Formula, Space group, System, Theory, Remark, Result
Cu4Hg2Si2Te3S5, "Pm, No. 6", -, hybrid DFT (HSE06), -, "energy of mixing ΔE_mix (reference states: Cu2HgSiS4 and Cu2HgSiTe4, both in space group Pmn21) 52.44 meV/atom"
Au3In2Bi2, "C2/m, No. 12", "(001) face, 17.2 Å thick", HSE12s, -, DOS near E_F (about ±0.2 eV) 0.312 states/eV per atom
SrIrCuZn, "R3m, No. 160", "(11-20) face, 8.6 Å thick", hybrid DFT (HSE06), -, DOS near E_F (about ±0.2 eV) 0.341 states/eV per atom
Nb3Te4, P63/m, -, BLYP, -, DOS near E_F (about ±0.4 eV) 0.483 states/eV per atom
W2Cr4GeSi, "P4/mmm, No. 123", -, PBEsol+DMFT, -, calculated bandgap energy 0.00 eV
Fe3Ga2, "R-3m, No. 166", "(10-11) face, 6.7 Å thick", HSE12, doubtful: it includes the strain energy of another functional's geometry, E_surf 1.15 J/m^2
Pb3S2Se, "P2_1/m, No. 11", "(010) face, 8.4 Å thick", DFT (r2SCAN), -, mean nearest-neighbor separation 2.755 Å; extent of the slab's atomic coordinates along the surface normal 6.566 Å; minimum distance between any two atoms 2.720 Å
MnPdPtO6, "P312, No. 149", -, PBEsol+SOC, doubtful: it includes the strain energy of another functional's geometry, "energy of mixing ΔE_mix (reference states: MnPd2O6 and MnPt2O6, both in space group P-31m) -4.536 meV/atom"
SrCeI4, "C2/c, No. 15", "(100) face, 8.3 Å thick", CHGNet 0.3.0 (machine-learned potential), -, E_surf 0.07 J/m^2
CrZr2TaC4, "Cmmm, No. 65", -, DFT (PBEsol), -, DOS near E_F (about ±0.4 eV) 0.329 states/eV per atom; spin polarization near E_F 17.22 %; largest local magnetic moment (spin contribution) 1.842 Bohr magnetons
Ti2PtNiCu2Al2, P-4m2, "neutral Ti-on-Ni antisite, 32-atom cell, from the pure elements", hybrid DFT (HSE06), doubtful: it includes the strain energy of another functional's geometry, defect formation energy 1.75 eV
Rh2O3(II)-type Fe2O3, Pbcn, "(100) surface, 10.3 Å film", hybrid DFT (HSE06), -, largest local magnetic moment (spin contribution) 4.178 Bohr magnetons
K2SrCd2O4, "C2/m, No. 12", "neutral Sr(Cd) defect, 27-atom cell, chemical potentials of the pure elements", DFT (r2SCAN), -, defect formation energy -2.26 eV
Cs2Ag2ZrS3Se, "P1, No. 1", "Bi(S) defect (site 1 of 3), 1-in-12 replacement", DFT (r2SCAN), -, total spin magnetic moment of the cell 1 Bohr magnetons; largest local magnetic moment (spin contribution) 0.325 Bohr magnetons
Ga3AlBAs5, "Imm2, No. 44", "(100) face, 3.8 Å thick", DFT (r2SCAN), -, CBM depth below vacuum 3.83 eV
Ba3Sc2NbO9, "P-3m1, No. 164", "neutral H(i) defect, supercell of 30 atoms", HSEsol+SOC, -, DOS near E_F (about ±0.4 eV) 0.335 states/eV per atom
Co4Pd, "R-3m, No. 166", "(11-20) face, 6.3 Å thick", hybrid DFT (HSE06), "doubtful: the cells may be in different spin or electronic states, so their differences needn't come from the stated change", total magnetic moment per atom 1.66 μ_B/atom
Mn2FeGa, "P4/mmm, No. 123", -, PBEsol+DMFT, -, largest long-lived d-shell local moment in the paramagnetic state 2.064 Bohr magnetons; largest instantaneous d-shell moment m_inst 2.730 Bohr magnetons
Pt3RhAl4, "Im-3m, No. 229", -, SCAN, -, DOS near E_F (about ±0.4 eV) 0.428 states/eV per atom
Nb2WTiSi4, "Pmm2, No. 25", "Ta(W) defect, 1-in-4 replacement", DFT (r2SCAN), -, cell parameter a 3.273 Å; cell parameter along the b axis 7.835 Å; lattice constant c 4.815 Å; mean dopant-site bond length (CN = 12) 2.841 Å; volume change per atom 0.500 %
Ti10CuSb5, C2, "neutral Cu-on-Ti antisite (6-fold site), 32-atom cell, from the pure elements", MACE-MPA-0 (machine-learned potential), -, defect formation energy 1.22 eV
Mg3Pd4Sb, "R-3m, No. 166", "neutral Vac(Mg) defect (14-fold site), supercell of 32 atoms", r²SCAN+D3(BJ)-ATM, -, DOS near E_F (about ±0.4 eV) 0.327 states/eV per atom
Mg8Pt2Ni, "C2/m, No. 12", -, DFT (r2SCAN), -, average volume per atom 18.0 Å3/atom
Rb2KNbO4, "I-42m, No. 121", "neutral H(i) defect, supercell of 32 atoms", DFT (PBEsol), doubtful, total spin magnetic moment of the cell 0.185 Bohr magnetons; largest local magnetic moment (spin contribution) 0.006 Bohr magnetons